D03 Fe3Ga | PBEsol | elastic constant C12 188.5 GPa | elastic constant C44 150.7 GPa | largest spin moment on one atom 2.363 μB | Poisson's ratio (Hill average) 0.343 [observed: ordered moment 2.18 μB (for Fe, 298 K, site D)]